Calculated properties

| compound | case | method | remark | log10 of the net rate per site in s⁻¹, ignoring competing reactions (150 °C) | log10 of the net rate per site in s⁻¹, ignoring competing reactions (250 °C) | log10 of the net rate per site in s⁻¹, ignoring competing reactions (350 °C) |
|---|---|---|---|---|---|---|
| pristine TiN(100) | reaction Y(MeCp)3 → C18H20Y* + H* (by C-H scission, on the surface's metal atoms; Y(MeCp)3 = tris(methylcyclopentadienyl)yttrium) at a full inhibitor layer of aniline (bound by aniline → C6H6N* + ½ H2; 4.5 per nm²), in-plane cell area 1.78 nm², pressure of the gas 10 Pa | transition-state theory on optB88-vdW//r2SCAN+rVV10 | not checked against measurements; a higher saddle may lie on the way; a product has no bond to the surface, and might desorb; assumes that the H is carried off; from a constrained structure, not a true saddle; other bonds change too; with estimated vibrations | -30.6 | -25.0 | -21.1 |